DFT results

Crystal; Space group; Case; Method; Cell volume per atom [A^3/atom]
TaNb3VN5; R3m, No. 160; P = 8 GPa; PET-MAD-S 1.6 (machine-learned potential); 10
GeSc3SbS7; P3m1, No. 156; -; rVV10; 22